Calculated properties

Q: What does r²SCAN+SOC give for Sr5CaTe6 (C2/m)?
A: The valence split off energy is 0.85 eV, the valence spin splitting is 0.00 meV, the valence spin splitting coefficient α is 0.00 eV Å, the conduction spin splitting is 0.00 meV and the conduction spin splitting coefficient α is 0.00 eV Å.

Task: estimate the HSE06 result for Rb2Er2HfTe6 (C2/m) (remark: 4f levels left out).
Answer: calculated band gap 1.43 eV

Q: What does r2SCAN give for LaCoSi3 (I4mm)?
A: The volume is 16.7 Å³ per atom.

Q: What does r2SCAN give for Rb3YSb2O6 (P-3m1)?
A: The mean Bader charge (Rb) is 0.83 e, the mean Bader charge (Y) is 2.29 e, the mean Bader charge (Sb) is 1.71 e and the mean Bader charge (O) is -1.37 e.

Q: What does r²SCAN+rVV10 shifted to the HSE06 gap give for NaInTe (Cmcm)?
A: The refractive index at 589 nm (along a) is 3.27, the refractive index at 589 nm (along b) is 3.31 and the refractive index at 589 nm (along c) is 1.50.

Q: What does r2SCAN give for Y4MgCu3 (Pmmm)?
A: The plasma frequency is 3.53 eV, the rms Fermi velocity is 4.08 ×10⁵ m/s, the resistivity times mean free path is 17.6 ×10⁻¹⁶ Ω m², the lowest plasma frequency is 3.15 eV, the highest plasma frequency is 4.11 eV and the resistivity times mean free path along best axis is 13.1 ×10⁻¹⁶ Ω m².

Task: estimate the r²SCAN+U result for perovskite DyCrO3.
Answer: hole mass (along a) 3.3 m_e, hole mass (along c) 3.9 m_e and hole mass (along b) 4.2 m_e

Q: What does r²SCAN+rVV10 give for MgTe (R3m)?
A: The gap slope with pressure is 127 meV/GPa, the calculated gap slope with log volume is -4.91 eV, the calculated least direct gap slope with log volume is -4.91 eV and the hydrostatic bulk modulus is 38.6 GPa.

Q: What does r2SCAN give for HfZrC (C2/m)?
A: The wavelength (dip in reflectance) is 440 nm and the reflectance (dip in reflectance) is 34 %.

Q: What does r2SCAN give for Ni2Pt6Al (C2/m)?
A: The nearest neighbours (Pt–Al) is 2.53 Å and the nearest neighbours (Ni–Pt) is 2.62 Å.

Task: estimate the r2SCAN result for ordered AgGa0.5Al0.5 (R3m).
Answer: interband ε2 (0.5 eV) 73, interband ε2 (0.75 eV) 61, interband ε2 (1 eV) 45, interband ε2 (1.25 eV) 35, interband ε2 (1.5 eV) 24 and interband ε2 (2 eV) 23

Task: estimate the r2SCAN result for Ca5RhPd4 (P4/mmm).
Answer: states at the Fermi level 0.34 per eV per atom

Q: What does r2SCAN give for Pd5Zn2Al (Pbam)?
A: The reflectance (450 nm) is 58 %, the reflectance (550 nm) is 62 %, the reflectance (633 nm) is 66 % and the reflectance (650 nm) is 67 %.

Q: What does r2SCAN give for Zr6RhSb2 (P-62m)?
A: The absorption of a small sphere in water (400 to 700 nm) is 15 μm²/μm³ and the absorption of a small sphere in water (700 to 1350 nm) is 4.4 μm²/μm³.

Task: estimate the r2SCAN result for Rb6PbF12 (R-3).
Answer: volume 22.5 Å³ per atom

Task: estimate the HSE06 result for ScInWO6 (P-31c).
Answer: calculated band gap 4.04 eV

Q: What does r²SCAN+rVV10 give for RbGeBr3 (Pna21)?
A: The electron effective mass is 0.46 electron masses.

Task: estimate the r2SCAN result for K5NbO4Cl2 (Amm2).
Answer: electrons per atom (filled shells, K 3p) 6.0, band centre from the valence band top (filled shells, K 3p) -11.76 eV, electrons per atom (filled shells, Nb 4d) 2.8, band centre from the valence band top (filled shells, Nb 4d) -2.16 eV, electrons per atom (filled shells, O 2p) 5.0 and band centre from the valence band top (filled shells, O 2p) -1.04 eV

Task: estimate the HSE06 result for C10H12S4 (P-1).
Answer: calculated band gap 2.42 eV

Q: What does r2SCAN give for CuMg2(PO4)2 (P-1)?
A: The volume is 11.0 Å³ per atom.

Q: What does r²SCAN+rVV10 give for C12H8Br2O2S (C2/c)?
A: The field gradient Vzz (O) is 11.9 ×10²¹ V/m², the field gradient's asymmetry (O) is 0.22, the quadrupole coupling size (O) is 7.36 MHz, the highest NQR line (O) is 2.19 MHz, the field gradient Vzz (S) is -0.83 ×10²¹ V/m² and the field gradient's asymmetry (S) is 0.97.

Q: What does r2SCAN give for K2RuOs3O12 (C2)?
A: The nearest neighbours (Os–O) is 1.86 Å, the nearest neighbours (Ru–O) is 1.90 Å and the nearest neighbours (K–O) is 2.84 Å.

Task: estimate the r2SCAN result for Ca2Pd3AuAl4 (P-4m2).
Answer: nearest neighbours (Pd–Al) 2.46 Å, nearest neighbours (Au–Al) 2.54 Å and nearest neighbours (Ca–Pd) 3.30 Å

Q: What does r2SCAN give for TaV2Ru3 (P4/mmm)?
A: The colour CIELAB (L*) is 83, the colour CIELAB (a*) is 1, the colour CIELAB (b*) is -1 and the colour CIELAB (C*) is 1.

Task: estimate the r2SCAN result for Ba2Zn2O2TeSe (P3m1).
Answer: electrons per atom (filled shells, Te 5s) 1.9, band centre from the valence band top (filled shells, Te 5s) -10.62 eV, electrons per atom (filled shells, Te 5p) 5.2, band centre from the valence band top (filled shells, Te 5p) -1.98 eV, electrons per atom (filled shells, Se 4p) 5.2 and band centre from the valence band top (filled shells, Se 4p) -2.48 eV

Q: What does r²SCAN+rVV10 shifted to the HSE06 gap give for BaSrCa2Se4 (P2/m)?
A: The refractive index at long wavelengths is 2.23, the electronic permittivity is 4.97, the refractive index at 589 nm is 2.35, the birefringence at long wavelengths is 0.008, the birefringence at 589 nm is 0.013 and the Abbe number is 14.

Q: What does r2SCAN give for Ag2AuAlF6 (C2/m)?
A: The elastic constant (C11) is 154 GPa, the elastic constant (C12) is 33.5 GPa, the elastic constant (C13) is 60.5 GPa, the elastic constant (C22) is 66.1 GPa, the elastic constant (C23) is 46.3 GPa and the elastic constant (C33) is 87.9 GPa.

Q: What does r²SCAN+rVV10 give for C12H14BrNO2 (P21)?
A: The hole mass (along b) is 6.4 m_e and the hole mass (along a) is 14 m_e.

Q: What does r²SCAN+rVV10 give for C9H27Ge4 (R-3)?
A: The nearest neighbours (C–H) is 1.09 Å, the nearest neighbours (Ge–C) is 1.96 Å and the nearest neighbours (Ge–Ge) is 2.44 Å.

Task: estimate the r2SCAN result for BaAuAl2Si (I4mm).
Answer: interband ε2 (0.5 eV) 58, interband ε2 (0.75 eV) 46, interband ε2 (1 eV) 20, interband ε2 (1.25 eV) 16, interband ε2 (1.5 eV) 13 and interband ε2 (2 eV) 21

Task: estimate the r²SCAN+rVV10 result for LiAgGaBr5 (C2/c).
Answer: mean Bader basin volume (Li) 4.1 Å³, mean Bader basin volume (Ag) 23.7 Å³, mean Bader basin volume (Ga) 12.6 Å³ and mean Bader basin volume (Br) 36.9 Å³

Task: estimate the r2SCAN result for Mg3Au3Ga2 (C2/m).
Answer: elastic constant (C11) 134 GPa, elastic constant (C12) 69.3 GPa, elastic constant (C13) 47.9 GPa, elastic constant (C22) 91.1 GPa, elastic constant (C23) 76.7 GPa and elastic constant (C33) 123 GPa